amorphous SiO2 of ordinary density, built by bond switching, one CH4 molecule, at one cell's bottleneck, in a ring of 10 Si and 10 O atoms, centred 2.54 Å from the nearest atom of the undisturbed glass, closest contact H to O 2.16 Å
functional: r²SCAN+rVV10
remark: not checked against measurements; the glass is a bond-switching model
activation energy for permeation, from the gas phase to the top of the easiest path through the glass: 0.50 eV
bottleneck energy of the easiest diffusion path through the glass, relative to the most stable site: 0.81 eV
zero-point energy (ZPE) correction to the energy barrier for permeation: 0.11 eV